Calculated properties

r2SCAN+rVV10 predicts that Mg2Sn2As3P in C2 (at 600 K) has a median free path ℓ of the phonons that carry heat of 94 nm, a median group velocity of heat-carrying phonons of 2.4 km s⁻¹ and a median relaxation time of heat-carrying phonons of 38 ps.
DFT-r2SCAN gives TeO₃ (tellurium trioxide) in Pnma (T = 300 K) a phonon thermal conductivity in the a direction inside one 100 nm grain of 23 W m-1 K-1, a lattice thermal conductivity along the b axis within a single 100 nm grain of 22 W m-1 K-1 and an intragranular κ_lat along the c axis (grain size 100 nm) of 21 W m-1 K-1.
DFT-r2SCAN gives SbP2O6F in C2/c (remark: has imaginary modes; without LO-TO splitting) a top zone-centre optical mode of 1306 cm-1.
DFT-r2SCAN gives Sr₂FeH₆ in Fm-3m (T = 300 K) a cutoff frequency for 50% of the phonon heat transport in 100 nm grains of 100 cm-1 and a cutoff frequency for 90% of the phonon heat transport in 100 nm grains of 158 cm-1.